1. single copper adatom on copper (100) with indium on a quarter of the top-layer lattice sites: transition-state theory on PBEsol with r2SCAN+rVV10's prefactor (remark: not checked against measurements; the adatom is metastable, as it's lower once it enters or rearranges the surface; the added element's arrangement is assumed; the prefactor is assumed, and may be tenfold off) exchange frequency per pathway with a surface atom at 25 °C 5.3e+07 s⁻¹, exchange frequency per pathway with a surface atom at 100 °C 5.5e+08 s⁻¹, exchange frequency per pathway with a surface atom at 250 °C 7.9e+09 s⁻¹, exchange frequency per pathway with a surface atom at 400 °C 3.5e+10 s⁻¹